Simulation summary

monoclinic WReS2Te2 [Cm, #8], under 4 GPa pressure
functional: r2SCAN+D3(BJ)
longest Te bond length in the first coordination shell: 2.752 Å
ΔV/V_0: -6.834 %

monoclinic Hf3Se4Te2 [C2/m, #12], under 1 GPa pressure
functional: r2SCAN+D3(BJ)
longest Te bond length in the first coordination shell: 2.868 Å
ΔV/V_0: -3.346 %